Computed values

## B2 LaHg, Sc(La) center, 1-in-16 replacement
DFT-PBE results
remark: doubtful
density of states within about 0.4 eV of the Fermi level: 1.149 states/eV per atom

## BaSrF2Cl2 [Imma]
PBE+D4 results
calculated smallest direct gap: 5.676 eV

## Hf3ZrN4 [Imm2], (100)-oriented surface, 6.2 Å thick layer
DFT (LDA) results
mean distance to the nearest neighbour: 2.111 Å
distance between the film's outermost nuclei: 4.662 Å
shortest distance between two atoms: 2.041 Å

## CdNi2Br6 [C2/m]
DFT (LDA) results
net moment: 0.4 μB per atom

## Mg2AgZn [Fm-3m], Mg(Ag)^× center, relative to the pure elements, supercell of 32 atoms
DFT-PBE results
remark: doubtful
defect formation energy: 0.7 eV

## SnSi2 [P3m1], V(Sn)^× center (site 2 of 2), supercell of 24 atoms
DFT-PBE results
mean outward shift of the defect site's first shell of neighbours: -0.533 Å
largest shift of a host atom: 0.555 Å

## Sr2AuC [Cmcm], (001)-oriented surface, 10.0 Å thick layer
DFT-PBEsol results
density of states within about 0.2 eV of the Fermi level: 0.990 states/eV per atom

## W2CoB2 [Immm], (100)-oriented surface, 9.5 Å thick layer
DFT-PBEsol results
density of states within about 0.2 eV of the Fermi level: 0.470 states/eV per atom

## Na2CoGaO4 [C2/m]
vdW-DF-cx results
calculated band gap: 1.0 eV

## GaAlP2 [P-4m2]
DFT (LDA) results
elastic constant C44: 66.82 GPa
Poisson's ratio (Hill average): 0.254
longitudinal speed of sound in a polycrystal: 6.934 km/s
transverse speed of sound in a polycrystal: 3.980 km/s
elastic Debye temperature: 485.9 K

## LiPbOI [C2/m]
MACE-MPA-0 (machine-learned potential) results
remark: without LO-TO splitting
top optical phonon: 539 cm⁻¹

## SnGeSSe [R3m]
r2SCAN+rVV10 results
remark: doubtful: it includes the strain energy of another functional's geometry
energy of formation: -0.3 eV per atom